Simulation summary

Within rev-vdW-DF2, the (10-10) rhombohedral Ag2 Ba1 Pd1 surface (R-3m) (8.0 Å thick layer) is found to have a computed band gap of 0.00 eV.
Within BEEF-vdW, a Pd_Rh center (site 1 of 3) in tetragonal Ag1 Rh4 Sb3 Sr2 (P-4m2) (1 in every 16 substituted) is found to have a density of states within about 0.4 eV of the Fermi level of 0.662 states/eV per atom.
The (100) surface of LuPd2Si (Pnma) (7.1 Å film) was studied in r2SCAN, where its density of states within about 0.2 eV of the Fermi level equals 0.722 states/eV per atom.
A vanadium-for-Mo substitution in Mo2GaC MAX phase (1 in every 16 substituted) was studied in r2SCAN, where its lattice constant a equals 3.050 Å, its lattice constant c equals 13.05 Å, its mean distance from the doped site to its 3 nearest neighbours equals 2.022 Å and its change in volume per atom equals -0.715 %.
Within mBEEF, the (100) tetragonal Au5 Mg1 Sr1 surface (I-4m2) (3.6 Å thick layer) is found to have a work function of 4.93 eV.
rhombohedral Mo1 S3 Te1 W1 (R3m) was studied in HSE06, where its computed widest gap near the Fermi level equals 0.814 eV and its computed gap between filled and empty levels equals 0.814 eV.
Within r2SCAN, tetragonal Cd1 K2 S4 Sn1 (I-42m) is found to have an energy of formation of -1.05 eV per atom.
An isolated sheet of monoclinic S3 Sb2 (P21/m) (number of layers: 3) was studied in r²SCAN+rVV10, where its ionization potential equals 5.24 eV.
Pb substituting for Sn (next to 4 S and 2 Se) in a sheet of HfSn2S3Se3 (10% Pb) was studied in r²SCAN+rVV10, where its ionization potential equals 6.34 eV.
Within r²SCAN-L, a Si_C center in hexagonal C2 Se1 Sn1 V4 (P-6m2) (1 in every 8 substituted) (remark: doubtful: it includes the strain energy of another functional's geometry) is found to have a substitution energy of 2.05 eV.
Within r2SCAN, the (10-10) trigonal Co2 Fe3 Pt1 surface (P-3m1) (14.0 Å thick layer) (remark: doubtful: the result may have an error that comes from the set-up or the analysis) is found to have a largest spin moment on one atom of 3.303 μB.
Within HSE06, hexagonal Au5 Cu1 (P-62m) is found to have a computed band gap of 0.00 eV.
Within r²SCAN+D3(BJ), a Zn_Cu center (site 2 of 4) in rhombohedral Cu3 Pt1 (R-3m) (doped with 16.7% zinc) is found to have a density of states within about 0.4 eV of the Fermi level of 0.333 states/eV per atom.
A V_Zn^× center (4-fold site) in tetragonal Ca2 Ga1 Pt4 Zn3 (P-4m2) (30 atoms per supercell, pure elements as reference) was studied in r2SCAN, where its defect formation energy equals 1.30 eV.
The (110) surface of Ta5Mo4 (I4/mmm) (13.6 Å film) was studied in MACE-MPA-0 (machine-learned potential), where its surface energy equals 2.70 J/m².
Within r²SCAN+rVV10, trigonal Nb5 Ta4 (P-3m1) is found to have a density of states within about 0.4 eV of the Fermi level of 1.326 states/eV per atom.
Within HSE06, the (110) tetragonal Co1 Pt1 surface (I41/amd) (9.2 Å thick layer) (remark: doubtful: it includes the strain energy of another functional's geometry) is found to have a surface energy of 1.36 J/m².
cubic Co1 Mn1 Ru1 V1 (F-43m) was studied in TM, where its net moment equals 1.22 μB per atom.
Within PBEsol, the (001) surface of Ag4TeO5 (I4/m) (5.9 Å film) is found to have a density of states within about 0.2 eV of the Fermi level of 0.247 states/eV per atom.
A Cl_O center (site 2 of 3) in monoclinic Ba2 Ir3 O8 (C2/m) (1 in every 16 substituted) was studied in SevenNet-0 (machine-learned potential), where its substitution energy equals 0.67 eV.
Within PBEsol, trigonal C6 Hf1 Nb3 Ta2 (P3m1) is found to have a density of states within about 0.4 eV of the Fermi level of 0.323 states/eV per atom.
Within LDA, an Ag_Pb center (site 2 of 3) in monoclinic Cd1 Pb3 Sn1 Te5 (Cm) (1 in every 9 substituted) (remark: doubtful: it includes the strain energy of another functional's geometry) is found to have a substitution energy of 1.01 eV.
Within LDA, a neutral Pt vacancy (site 1 of 4) in Pt2Cu (P3m1) (36-atom cell) is found to have a density of states within about 0.4 eV of the Fermi level of 0.838 states/eV per atom.
monoclinic Hf1 N2 Ti1 Zr1 (Cm) was studied in LDA (remark: doubtful: it includes the strain energy of another functional's geometry), where its energy of mixing from Zr2TiN2 and Hf2TiN2 in the C2/m structure equals 0.600 meV/atom.